At the HSE06+D3(BJ) level, a two-dimensional crystal of monoclinic NbAsSe5 (No. 11) (2 layers) shows a calculated band-gap energy of 0.00 eV.
At the LDA level, a (10-11)-oriented film of IrPd2Sn4 (about 11 Å thick (on the ordered crystal's own axes)) shows a calculated band-gap energy of 0.00 eV.
According to r2SCAN, Ge4Sn4Se3STe4 (Pm) has a calculated band-gap energy of 0.24 eV.
According to HSE06, the (100) surface of Hf5TiN5 (C2/m) (9.4 Å film) has a calculated band-gap energy of 0.00 eV.
According to PBEsol, triclinic CdMgZn3O5 (No. 1) has a calculated band-gap energy of 0.75 eV.
At the HSE06 level, the (1 0 0) orthorhombic MoPd2 surface (No. 63) (4.1 Å film) shows a calculated band-gap energy of 0.00 eV.
At the HSE12s level, the (100) surface of Ta4AlSi (I422) (12.4 Å film) shows a calculated band-gap energy of 0.00 eV.
At the r2SCAN level, the (11-20) trigonal PdNiAuIn2 surface (No. 156) (8.7 Å film) shows a calculated band-gap energy of 0.00 eV.